Simulation summary

Formula	Case	Theory	Remark	Result
reaction Rh(CH2CHCHCH2)(Cp)* → Rh(cyclo[CCHCHCHCH])(CH2CHCHCH2)* + H* on Rh(211) precovered with 7.9 O per nm²	1.78 nm² cell	harmonic transition-state theory on rev-vdW-DF2	this method missed its lab check on clean surfaces' barriers; the surface itself rearranges; the layer rearranges into a higher form than its reference, and a lower one may exist; may be too fast, as any rise to the separated fragments isn't counted	log10 of the forward rate constant in s⁻¹ (200 °C) 4.3; log10 of the forward rate constant in s⁻¹ (300 °C) 5.9; log10 of the forward rate constant in s⁻¹ (400 °C) 7.0; log10 of the reaction probability per collision from the gas (300 °C, if the layer doesn't block it) 0.0
Langmuir–Hinshelwood step CH3OH* + Br* → CH3O* + HBr* on the (321) surface of Mo precovered with 6.3 Br per nm²	1.11 nm² cell	harmonic transition-state theory on RPBE//rev-vdW-DF2	-	log10 of the forward rate constant in s⁻¹ (200 °C, per site at unit coverages) 5.0; log10 of the forward rate constant in s⁻¹ (300 °C, per site at unit coverages) 6.4; log10 of the forward rate constant in s⁻¹ (400 °C, per site at unit coverages) 7.3; log10 of the backward rate constant in s⁻¹ (300 °C, per site at unit coverages) 6.4
reaction Ru(CH2CHCHCH2)(PhEt)* → Ru(PhEt)* + CH2CHCHCH2* on Ru(0001) precovered with 7.5 NH per nm²	1.59 nm² cell, PhEt: ethylbenzene	harmonic transition-state theory on RPBE//rev-vdW-DF2	an adsorbate's ring lies on the surface, and has nearly left its metal; the layer has a lower arrangement that the search missed; the barrier may be far too high, as the path may not begin at the reactant's lowest pose; a lower path may have been missed; only an estimate, as no saddle converged; may be too fast, as any rise to the separated fragments isn't counted; the reactant is unbound in this method, so this means little	log10 of the forward rate constant in s⁻¹ (200 °C) 3.3; log10 of the forward rate constant in s⁻¹ (300 °C) 5.6; log10 of the forward rate constant in s⁻¹ (400 °C) 7.2
breakdown of SiH2N(CH3)2 already adsorbed on Co/Si-terminated CoSi2(110) into N(CH3)2* and SiH2*	-	harmonic transition-state theory on rev-vdW-DF2	this method missed its lab check on barriers; the saddle has no imaginary mode on a rigid slab; the barrier may be too low, as DFT didn't follow the whole path	log10 of the forward rate constant in s⁻¹ (200 °C) 6.3; log10 of the forward rate constant in s⁻¹ (300 °C) 7.6; log10 of the forward rate constant in s⁻¹ (400 °C) 8.5; log10 of the backward rate constant in s⁻¹ (300 °C, per site at unit coverages) 4.8
dissociation of adsorbed Ni(CO)4 into adsorbed Ni(CO)3 and CO on the Ni/Si-terminated NiSi(111) surface already bearing 6.9 CO per nm²	1.16 nm² cell	harmonic transition-state theory on RPBE//rev-vdW-DF2	the surface itself rearranges; the layer rearranges into a higher form than its reference, and a lower one may exist; may be too fast, as any rise to the separated fragments isn't counted; the reactant is unbound in this method, so this means little	log10 of the forward rate constant in s⁻¹ (200 °C) -6.7; log10 of the forward rate constant in s⁻¹ (300 °C) -3.9; log10 of the forward rate constant in s⁻¹ (400 °C) -1.9
H2* + Cl* → HCl* + H* on Ir(111) (7.8 Cl/nm² precoverage)	1.03 nm² cell	harmonic transition-state theory on rev-vdW-DF2	this method missed its lab check on clean surfaces' barriers; the layer rearranges into a higher form than its reference, and a lower one may exist; the search may have missed a lower arrangement of the layer	log10 of the forward rate constant in s⁻¹ (200 °C, per site at unit coverages) 9.4; log10 of the forward rate constant in s⁻¹ (300 °C, per site at unit coverages) 10.0; log10 of the forward rate constant in s⁻¹ (400 °C, per site at unit coverages) 10.4; log10 of the backward rate constant in s⁻¹ (300 °C, per site at unit coverages) 7.5
the reaction SiH3CH3* → SiH2CH3* + H* on Si-terminated MnP-type RhSi(011) (axes b < a < c) precovered with 8.8 CH3 per nm²	1.58 nm² cell	harmonic transition-state theory on RPBE//rev-vdW-DF2	the layer rearranges into a lower form than its reference; the layer has a lower arrangement that the search missed; the barrier may be too high, as the path starts above the reactants' lowest state; counts from the reactant's rearranged layer; the top may be too high, as its layer is in a higher form than the reactant's; the search may have missed a lower arrangement of the layer; the reactant is unbound in this method, so this means little	log10 of the forward rate constant in s⁻¹ (200 °C) -13.5; log10 of the forward rate constant in s⁻¹ (300 °C) -9.4; log10 of the forward rate constant in s⁻¹ (400 °C) -6.6
surface decomposition of SiF3I* to SiF2I* + F* on the Si termination of Mo5Si3(110)	-	harmonic transition-state theory on rev-vdW-DF2	this method missed its lab check on barriers; the saddle is mainly another motion than the bond's breaking	log10 of the forward rate constant in s⁻¹ (200 °C) 2.0; log10 of the forward rate constant in s⁻¹ (300 °C) 3.8; log10 of the forward rate constant in s⁻¹ (400 °C) 5.0; log10 of the backward rate constant in s⁻¹ (300 °C, per site at unit coverages) -1.3; log10 of the reaction probability per collision from the gas (300 °C) -9.4